DFT results

bare Cu(111), reaction [CH3O3S]* + Ru(EtCp)2 → EtCp* + [CH3O3S]Ru(EtCp) (Ru(EtCp)2 = bis(ethylcyclopentadienyl)ruthenium) at a full inhibitor layer of methanesulfonic acid (bound by MeSO3H → CH3SO3* + ½ H2; 5.4 per nm²), 1.48 nm² cell, gas at 10 Pa | transition-state theory on r2SCAN+rVV10 (remark: not checked against measurements; a higher saddle may lie on the way; a surface atom is drawn up, over an unknown barrier; an inhibitor lifts off the surface, over an unknown barrier; from a constrained structure, not a true saddle; the reference layer relaxed to a lower form; the true top may be higher; with estimated vibrations) | Arrhenius activation energy E_a with the adsorbed state as initial state, T = 250 °C: 4.02 eV | log10 of the forward prefactor in s⁻¹ at 250 °C, with the adsorbed state as the initial state: 13.9 | log10 of the forward rate constant from the adsorbed state (s⁻¹) at 250 °C: -24.9 | lg of the reactive collision probability at the surface at 250 °C: -37.8
clean TiN(100), reaction Mo(NMe2)4 → C8H23MoN4* + H* (by C-H scission, on the surface's metal atoms; Mo(NMe2)4 = tetrakis(dimethylamido)molybdenum) at a full inhibitor layer of bis(dimethylamino)dimethylsilane (bound by SiMe2(NMe2)2 → SiC4H12N* + C2H6N*; 1.1 per nm²), 1.78 nm² supercell, gas pressure 10 Pa | transition-state theory on optB88-vdW//r2SCAN+rVV10 (remark: not checked against measurements; its electronic state is in doubt; with estimated vibrations) | Arrhenius activation energy E_a with the adsorbed state as initial state, T = 250 °C: 1.67 eV | log10 of the forward rate constant from the adsorbed state (s⁻¹) at 250 °C: -8.1 | lg of the reactive collision probability at the surface at 250 °C: -19.0
OH-terminated amorphous HfO2 (6.7 OH nm⁻²), reaction [C3H7O]* + HfCp(NMe2)3 → NMe2* + [C3H7O]Hf(C5H5)(NMe2)2 (HfCp(NMe2)3 = (cyclopentadienyl)tris(dimethylamido)hafnium) at a full inhibitor layer of isopropanol (bound by iPrOH + OH* → C3H7O* + H2O; 5.0 per nm²), 1.19 nm² supercell, gas pressure 10 Pa | transition-state theory on ωB97M-V//r2SCAN+rVV10 (remark: not checked against measurements; from a constrained structure, not a true saddle; one patch of a glass that a learned potential made; with estimated vibrations) | Arrhenius activation energy E_a with the adsorbed state as initial state, T = 250 °C: 4.72 eV | log10 of the forward rate constant from the adsorbed state (s⁻¹) at 250 °C: -37.3 | lg of the reactive collision probability at the surface at 250 °C: -48.9
clean Mo(110), reaction MoO2Cl2 → MoO2Cl* + Cl* at a full inhibitor layer of 1,3-dimethylimidazol-2-ylidene (bound by IMe → C5H7N2* + ½ H2; 2.6 per nm²), 1.54 nm² supercell, gas pressure 10 Pa | transition-state theory on optB88-vdW//r2SCAN+rVV10 (remark: not checked against measurements; an unconfirmed saddle; the inhibitors move aside, over an unknown barrier; with estimated vibrations) | Arrhenius activation energy E_a with the adsorbed state as initial state, T = 400 °C: 0.23 eV | log10 of the forward rate constant from the adsorbed state (s⁻¹) at 400 °C: 11.5 | base-10 logarithm of the reverse rate coefficient in s⁻¹ at 400 °C: -1.2 | lg of the reactive collision probability at the surface at 400 °C: 0.0